First-principles data

crystal; symmetry; case; method; result; experimental value
InGa2Al5N8; No. 115; -; HSE06; "calculated width of the largest electronic gap close to EF 3.757 eV; calculated energy gap between occupied and unoccupied states 3.757 eV"; -
Ca3N2; No. 12; -; r2SCAN; atomic volume 17.1 Å3/atom; -
Ag3In; No. 139; -; r2SCAN; "D(E) averaged from about 0.2 eV below to about 0.2 eV above EF 0.307 states/eV per atom; mean Fermi speed 12.09 10⁵ m/s"; -
Fe8S4Te3Se; No. 107; -; r2SCAN-L; D(E) averaged from about 0.4 eV below to about 0.4 eV above EF 0.749 states/eV per atom; -
HfC; No. 194; -; r2SCAN; atomic volume 13.1 Å3/atom; -
RuNi2Al3; P4/mmm; (101) surface, 8.4 Å film; HSE06; work function Φ 4.45 eV; -
PtCu4; No. 139; -; r2SCAN; "unit-cell edge length a 2.788 Å; lattice parameter c 15.76 Å; ρ 12.18 g/cm^3; mean NN distance 2.496 Å; shortest nearest-neighbor distance 2.464 Å"; -
BiO2; C2/c; (001) surface, 11.9 Å film; r2SCAN; calculated VBM–CBM gap 0.00 eV; bulk BiO2 (monoclinic, C2/c): optical gap = 2.0 eV (powder, UV-Vis diffuse reflectance)
BeHgGeSe4; No. 82; Ga_Ge defect, 1 in 5; PBEsol+D3(BJ); "calculated width of the largest electronic gap close to EF 0.829 eV; calculated energy gap between occupied and unoccupied states 0.000 eV"; -
Ba2MgAu6Si(10-10) surface; No. 166; 7.8 Å film; r2SCAN; calculated VBM–CBM gap 0.00 eV; -
Hf3RhCo2(110) surface; No. 123; 8.9 Å film; PBEsol; "D(E) averaged from about 0.2 eV below to about 0.2 eV above EF 0.713 states/eV per atom; spin polarization around the Fermi energy -1.00 %; maximum local spin moment 0.185 μB"; -
Sc4GeBiTe2; No. 10; -; HSE06; atomic volume 24.7 Å3/atom; -